1. Fe2Pt2Ni3 (I4/mmm): MACE-MPA-0 (machine-learned potential) volume 12.8 Å³/atom
2. WS3 (Imma), +2% biaxial strain in the (010) plane, other dimensions held: GFN1-xTB (tight binding) density of states within about 0.2 eV of the Fermi level 0.517 states/eV per atom, energy relative to the unstrained cell 9.745 meV/atom, mean in-plane stress, positive in tension 3.646 GPa
3. W2Mo2S5Se3, sheet, +3.6% uniaxial strain in its plane, at right angles to a shortest lattice vector: DFT (r2SCAN) (remark: doubtful) ionization energy 5.43 eV
4. δ′-NbN (P63/mmc): DFT (PBEsol) elastic Debye temperature 750.9 K; vs observed: NbN (phase not stated): Debye temperature 309 K
5. LiAg5Ge2 (Pm), fixed LiAg5Sn2 cell: DFT (PBE) density of states within about 0.2 eV of the Fermi level 0.283 states/eV per atom
6. PtPdSi2 (P21): PET-OMat-S (machine-learned potential) (remark: without LO-TO splitting) top optical phonon 396 cm-1
7. Sr2CdInBi4 (I-4m2): DFT (PBE) energy of formation -0.45 eV/atom
8. ZnHfO3 (R3c): MACE-MPA-0+D3(BJ) (machine-learned potential) (remark: without LO-TO splitting) top optical phonon 747 cm-1
9. AlB7N8 (Cm), under 2 GPa: r2SCAN+rVV10 calculated smallest direct gap 2.485 eV
10. TlI, two-dimensional (2D) nanosheet: DFT (LDA) calculated smallest direct gap 2.343 eV
11. Ca2TiMnO6 (P4/mmm), under 12 GPa: DFT (LDA) (remark: not the ground state) calculated band gap 0.00 eV
12. ordered Na0.5Li0.5S (P63/mmc), -1.6% [1-100] uniaxial strain: PBE0@PBE calculated smallest direct gap 2.629 eV
13. FeCoPtNi (Pmmm), -1.5% [010] uniaxial strain: PET-OMat-S (machine-learned potential) volume 12.4 Å³/atom
14. ZrSnSe4, two-dimensional (2D) nanosheet, ε_biax = +6% in plane: PBE+rVV10L work function 6.17 eV
15. KEuHfMoO6 (F-43m): LAK (remark: doubtful) density of states within about 0.2 eV of the Fermi level 0.476 states/eV per atom, spin polarisation near the Fermi level 99.66 %
16. Li3Si (Pm-3m): LAK density of states within about 0.2 eV of the Fermi level 0.480 states/eV per atom, mean Fermi velocity 6.931 10⁵ m/s
17. ordered Hg0.5Zn0.5Se (R3m), +2% equibiaxial strain in (0001): Stillinger-Weber (force field) (remark: without LO-TO splitting) top optical phonon 310 cm-1
18. ordered Sc0.25Ga0.5Al0.25N (P-42m): SevenNet-l3i5+D3(BJ) (machine-learned potential) (remark: without LO-TO splitting) top optical phonon 703 cm-1
19. Sb2Se3, sheet: PBEsol+D3 electron affinity 4.36 eV
20. Zr2TiPdSi4 (Pm), +1.2% equibiaxial strain in (010): DFT (PBEsol) volume 16.3 Å³/atom
21. Ti2CGe MAX phase (P63/mmc), uniaxial [0001] strain of -2.25%, laterally clamped: DFT (PBE) (remark: doubtful: it includes the strain energy of another functional's geometry) energy relative to the unstrained cell 16.85 meV/atom
22. YScInN3 (Cm): DFT (PBEsol) (remark: doubtful) hole mass (harmonic mean over directions) 0.393 m_e
23. La2NiP2Se (P-6m2): DFT (LDA) largest spin moment on one atom 0.957 μB
24. ordered Mg0.5Zn0.5Cu3 (P4/mmm), +0.8% equibiaxial strain in (110): DFT (PBEsol) density of states within about 0.2 eV of the Fermi level 0.296 states/eV per atom, energy relative to the unstrained cell 0.935 meV/atom, mean in-plane stress, positive in tension 1.794 GPa